Q: What does G0W0@ωB97X-D3(BJ)//ωB97X-D3(BJ) give for gaseous Si(NMe2)(OMe)3 (name: (dimethylamino)trimethoxysilane)?
A: The binding energy of occupied level 7, counted from the highest, with levels of like energy grouped is 13.1 eV, the binding energy of occupied level 8, counted from the highest, with levels of like energy grouped is 13.9 eV, the binding energy of occupied level 9, counted from the highest, with levels of like energy grouped is 15.0 eV, the binding energy of occupied level 10, counted from the highest, with levels of like energy grouped is 15.5 eV, the binding energy of occupied level 11, counted from the highest, with levels of like energy grouped is 15.8 eV and the binding energy of occupied level 12, counted from the highest, with levels of like energy grouped is 16.5 eV.

Q: What does G0W0@ωB97X-D3(BJ)//ωB97X-D3(BJ) give for gaseous SiEtF2 (name: ethyldifluorosilicon) (remark: not checked against measurements)?
A: The binding energy of occupied level 7, counted from the highest, with levels of like energy grouped is 15.3 eV, the binding energy of occupied level 8, counted from the highest, with levels of like energy grouped is 15.6 eV, the binding energy of occupied level 9, counted from the highest, with levels of like energy grouped is 16.2 eV, the binding energy of occupied level 10, counted from the highest, with levels of like energy grouped is 16.4 eV, the binding energy of occupied level 11, counted from the highest, with levels of like energy grouped is 16.6 eV and the binding energy of occupied level 12, counted from the highest, with levels of like energy grouped is 17.4 eV.

Task: estimate the G0W0@ωB97X-D3(BJ)//ωB97X-D3(BJ) result for gaseous Ge(O)Me2 (name: dimethyloxogermanium).
Answer: binding energy of occupied level 7, counted from the highest, with levels of like energy grouped 16.2 eV

Q: What does G0W0@ωB97X-D3(BJ)//ωB97X-D3(BJ) give for gaseous YCl2(SMe) (name: dichloro(methanethiolato)yttrium) (remark: not checked against measurements)?
A: The binding energy of occupied level 7, counted from the highest, with levels of like energy grouped is 12.9 eV, the binding energy of occupied level 8, counted from the highest, with levels of like energy grouped is 15.4 eV, the binding energy of occupied level 9, counted from the highest, with levels of like energy grouped is 20.0 eV, the binding energy of occupied level 10, counted from the highest, with levels of like energy grouped is 24.0 eV, the binding energy of occupied level 11, counted from the highest, with levels of like energy grouped is 24.2 eV and the binding energy of occupied level 12, counted from the highest, with levels of like energy grouped is 33.7 eV.

Task: estimate the G0W0@ωB97X-D3(BJ)//ωB97X-D3(BJ) result for gaseous PdCl (name: palladium monochloride) (remark: not checked against measurements).
Answer: binding energy of occupied level 7, counted from the highest, with levels of like energy grouped 12.1 eV, binding energy of occupied level 8, counted from the highest, with levels of like energy grouped 13.2 eV and binding energy of occupied level 9, counted from the highest, with levels of like energy grouped 23.2 eV

Task: estimate the G0W0@ωB97X-D3(BJ)//ωB97X-D3(BJ) result for gaseous GeBrI3 (name: bromotriiodogermane) (remark: not checked against measurements).
Answer: binding energy of occupied level 7, counted from the highest, with levels of like energy grouped 21.5 eV, binding energy of occupied level 8, counted from the highest, with levels of like energy grouped 22.5 eV and binding energy of occupied level 9, counted from the highest, with levels of like energy grouped 24.7 eV

Task: estimate the G0W0@ωB97X-D3(BJ)//ωB97X-D3(BJ) result for gaseous CH2C≡CH (name: propargyl radical) (remark: not checked against measurements).
Answer: binding energy of occupied level 7, counted from the highest, with levels of like energy grouped 18.2 eV, binding energy of occupied level 8, counted from the highest, with levels of like energy grouped 22.3 eV, binding energy of occupied level 9, counted from the highest, with levels of like energy grouped 23.0 eV and binding energy of occupied level 10, counted from the highest, with levels of like energy grouped 25.1 eV

Q: What does G0W0@ωB97X-D3(BJ)//ωB97X-D3(BJ) give for gaseous W(PF3)3 (name: tris(trifluorophosphine)tungsten) (remark: not checked against measurements)?
A: The binding energy of occupied level 7, counted from the highest, with levels of like energy grouped is 16.0 eV, the binding energy of occupied level 8, counted from the highest, with levels of like energy grouped is 16.9 eV, the binding energy of occupied level 9, counted from the highest, with levels of like energy grouped is 17.9 eV, the binding energy of occupied level 10, counted from the highest, with levels of like energy grouped is 18.8 eV, the binding energy of occupied level 11, counted from the highest, with levels of like energy grouped is 18.8 eV and the binding energy of occupied level 12, counted from the highest, with levels of like energy grouped is 21.9 eV.